Simulation summary

r2SCAN+rVV10 run on β-ZrF4(100) with one added ZrF4 unit, added Zr atom (originally bonded to 6 F) carrying 1 TMEDA (TMEDA = tetramethylethylenediamine), 1.54 nm² cell finished: atomic charge of Zr from Bader analysis = 2.79 e, sum of the Bader charges of the ligands = 0.30 e, Zr atom outward displacement = 0.06 Å, smallest bond length linking the zirconium atom to the surface = 2.03 Å, residual coordination number of the Zr atom to the surface = 4